DFT results

* amorphous GeSe2 network, one HF molecule, at one cell's bottleneck, centred 2.61 Å from the nearest atom of the undisturbed glass, closest contact H to Se 2.14 Å, at the transition state: r²SCAN+rVV10 (remark: a learned potential made the glass) net molecular charge (Bader) -0.10 e, bond length of the molecule 0.961 Å, max. atomic displ. (host atoms) 0.62 Å, distortion energy of the glass matrix 0.21 eV
* amorphous Al2O3 network, one triplet O2 molecule, at one cell's bottleneck, centred 1.63 Å from the nearest atom of the undisturbed glass, closest contact O to Al 1.92 Å, at the transition state: r²SCAN+rVV10 (remark: a learned potential made the glass; bonds of the glass change; the search can miss sites where the gas takes an electron or reacts; for the intact gas, which may also react with the glass; the gas reacts beyond the saddle; the gas is partly an ion, which semilocal DFT favours; some of the gas's spin passes to the glass; a lower path may be missing) net molecular charge (Bader) -0.78 e, molecular spin population as a fraction of that of the isolated molecule 0.61, bond length of the molecule 1.329 Å, max. atomic displ. (host atoms) 1.68 Å, distortion energy of the glass matrix 2.97 eV
* porous OSG (SiCOH) with CH3/Si = 2/3 (Si27C18O45H54 cell), one NO molecule, at one cell's bottleneck, centred 2.66 Å from the nearest atom of the undisturbed glass, closest contact N to H 2.71 Å, at the transition state: r²SCAN+rVV10 (remark: the glass is a bond-switching model; the search can miss sites where the gas takes an electron or reacts; the top is approximate, as no saddle converged) net molecular charge (Bader) -0.01 e, molecular spin population as a fraction of that of the isolated molecule 0.99, bond length of the molecule 1.165 Å, max. atomic displ. (host atoms) 0.25 Å, distortion energy of the glass matrix 0.01 eV
* amorphous Na2Si2O5 network, one triplet O2 molecule, at one cell's lowest site, centred 2.8 Å from the nearest atom of the undisturbed glass, closest contact O to Na 2.62 Å, at rest: r²SCAN+rVV10 (remark: a learned potential made the glass; the search can miss sites where the gas takes an electron or reacts) net molecular charge (Bader) -0.06 e, molecular spin population as a fraction of that of the isolated molecule 0.98, bond length of the molecule 1.227 Å, max. atomic displ. (host atoms) 0.12 Å, distortion energy of the glass matrix 0.02 eV